Q: What does DFT-r2SCAN give for ZrNiRhIn in F-43m?
A: The mean Bader effective charge QB of Zr is 1.62 e, the mean Bader effective charge QB of Ni is -0.56 e, the mean Bader effective charge QB of Rh is -1.28 e and the mean Bader effective charge QB of In is 0.23 e.

Task: estimate the DFT-r2SCAN result for Nb₆PdAu in Cmmm.
Answer: mean Bader effective charge QB of Nb 0.48 e, mean Bader effective charge QB of Pd -1.30 e and mean Bader effective charge QB of Au -1.58 e

Q: What does DFT-r2SCAN give for Fe₂Ni₃Ir₅ in C2/m?
A: The mean Bader effective charge QB of Fe is 0.71 e, the mean Bader effective charge QB of Ni is 0.17 e and the mean Bader effective charge QB of Ir is -0.39 e.

Task: estimate the DFT-r2SCAN result for ScCrRh₄In₂ in P4/mmm.
Answer: mean Bader effective charge QB of Sc 1.60 e, mean Bader effective charge QB of Cr 0.92 e, mean Bader effective charge QB of Rh -0.89 e and mean Bader effective charge QB of In 0.52 e

Q: What does DFT-r2SCAN give for Dy₂Co₁₂P₇ in P-6?
A: The mean Bader effective charge QB of Dy is 1.61 e, the mean Bader effective charge QB of Co is 0.14 e and the mean Bader effective charge QB of P is -0.69 e.

Task: estimate the DFT-r2SCAN result for Y5Ni2Se2 in Cmce.
Answer: mean Bader effective charge QB of Y 1.51 e, mean Bader effective charge QB of Ni -2.20 e and mean Bader effective charge QB of Se -1.57 e

Q: What does DFT-r2SCAN give for Sr2MgIr4Sb3 in P-4m2?
A: The mean Bader effective charge QB of Sr is 1.41 e, the mean Bader effective charge QB of Mg is 1.56 e, the mean Bader effective charge QB of Ir is -1.28 e and the mean Bader effective charge QB of Sb is 0.24 e.

Task: estimate the DFT-r2SCAN result for Fe₃Ni₃Pd₂ in Pmmm.
Answer: mean Bader effective charge QB of Fe 0.51 e, mean Bader effective charge QB of Ni -0.08 e and mean Bader effective charge QB of Pd -0.66 e

Task: estimate the DFT-r2SCAN result for orthorhombic ZnGeN₂.
Answer: mean Bader effective charge QB of Zn 1.14 e, mean Bader effective charge QB of Ge 2.09 e and mean Bader effective charge QB of N -1.61 e

Q: What does r2SCAN+rVV10 give for C₅H₅N₃O in P2₁/c?
A: The mean Bader effective charge QB of C is 0.77 e, the mean Bader effective charge QB of H is 0.26 e, the mean Bader effective charge QB of O is -1.25 e and the mean Bader effective charge QB of N is -1.30 e.

Q: What does DFT-r2SCAN give for Pd₇Bi₂Te₂ in C2/m?
A: The mean Bader effective charge QB of Pd is -0.22 e, the mean Bader effective charge QB of Bi is 0.64 e and the mean Bader effective charge QB of Te is 0.13 e.

Q: What does r2SCAN+rVV10 give for C₂₀H₃₀F₆FeP in C2/m?
A: The mean Bader effective charge QB of Fe is 0.93 e, the mean Bader effective charge QB of C is -0.07 e, the mean Bader effective charge QB of P is 4.00 e, the mean Bader effective charge QB of H is 0.05 e and the mean Bader effective charge QB of F is -0.83 e.